Computed values

tetragonal Cu₂ZnGeSe₄ (I4̄2m), same cell size and shape as Cu₂ZnGeS₄ by PBEsol -> mean nearest-neighbour (NN) spacing 2.261 Å, mean distance d_avg of the 4 nearest atoms from the Se site 2.279 Å
CaSnCdO3 (P4mm), on the lattice of CaSnZnO3 by rev-vdW-DF2 -> mean nearest-neighbour (NN) spacing 2.200 Å, mean distance d_avg of the 4 nearest atoms from the Cd site 2.192 Å